DFT-r2SCAN predicts that P impurity at the fcc Cu Σ9 (221)[1-10] symmetric tilt GB (dopant on Cu site, 5.21 dopant atoms/nm²) has a shortest P-Cu distance of 2.29 Å, a shortest P-P distance of 2.53 Å, a Bader charge of the P solute of -0.48 e and an expansion normal to the boundary, relative to the clean one of -0.05 Å.